Calculated properties

homogeneous gas reaction in which TiBr4 and Zn(C2H5)2 swap ligands to yield Ti(C2H5)Br3 and Zn(C2H5)Br; transition-state theory with Eckart tunneling on ωB97M-V//ωB97X-D3(BJ) (remark: not checked against measurements; part of the path wasn't followed, so the barrier may be higher; overstated, as the saddle lies below the reactants); log₁₀ of the second-order rate constant (cm³ molecule⁻¹ s⁻¹) in the infinite-pressure limit at 100 °C -16.0; log₁₀ of the second-order rate constant (cm³ molecule⁻¹ s⁻¹) in the infinite-pressure limit at 200 °C -15.8; log₁₀ of the second-order rate constant (cm³ molecule⁻¹ s⁻¹) in the infinite-pressure limit at 300 °C -15.7; log₁₀ of the second-order rate constant (cm³ molecule⁻¹ s⁻¹) in the infinite-pressure limit at 400 °C -15.6
the gas-phase abstraction ZnCl2 + SiH3 → ZnCl + SiH3Cl; transition-state theory with Eckart tunneling on CCSD(T)//ωB97X-D3(BJ) (remark: this method's rates of abstraction were about tenfold off measurements; its basis overbinds saddles with such heavy atoms, so the barrier is probably too low); log₁₀ of the second-order rate constant (cm³ molecule⁻¹ s⁻¹) in the infinite-pressure limit at 100 °C -15.1; log₁₀ of the second-order rate constant (cm³ molecule⁻¹ s⁻¹) in the infinite-pressure limit at 200 °C -14.5; log₁₀ of the second-order rate constant (cm³ molecule⁻¹ s⁻¹) in the infinite-pressure limit at 300 °C -14.0; log₁₀ of the second-order rate constant (cm³ molecule⁻¹ s⁻¹) in the infinite-pressure limit at 400 °C -13.7
gas-phase oxidative addition Mo(CH2CHCH2)Cp(CO) + NH3 → MoH(CH2CHCH2)(NH2)Cp(CO); transition-state theory with Eckart tunneling on PBE0-D3(BJ)//ωB97X-D3(BJ) (remark: the same calculation in ωB97M-V missed its lab check on rates; may be far slower at low pressure); log₁₀ of the second-order rate constant (cm³ molecule⁻¹ s⁻¹) in the infinite-pressure limit at 100 °C -17.4; log₁₀ of the second-order rate constant (cm³ molecule⁻¹ s⁻¹) in the infinite-pressure limit at 200 °C -16.7; log₁₀ of the second-order rate constant (cm³ molecule⁻¹ s⁻¹) in the infinite-pressure limit at 300 °C -16.2; log₁₀ of the second-order rate constant (cm³ molecule⁻¹ s⁻¹) in the infinite-pressure limit at 400 °C -15.8
insertion channel of the gas-phase SiHCl + SiH(CH3)3 reaction leading to CH3Si(CH3)2SiH2Cl; transition-state theory with Eckart tunneling on PW6B95-D3(BJ)//ωB97X-D3(BJ) (remark: the same calculation in ωB97M-V missed its lab check on rates; overstated, as the saddle lies below the reactants; may be far slower at low pressure); log₁₀ of the second-order rate constant (cm³ molecule⁻¹ s⁻¹) in the infinite-pressure limit at 100 °C -11.4; log₁₀ of the second-order rate constant (cm³ molecule⁻¹ s⁻¹) in the infinite-pressure limit at 200 °C -12.0; log₁₀ of the second-order rate constant (cm³ molecule⁻¹ s⁻¹) in the infinite-pressure limit at 300 °C -12.4; log₁₀ of the second-order rate constant (cm³ molecule⁻¹ s⁻¹) in the infinite-pressure limit at 400 °C -12.6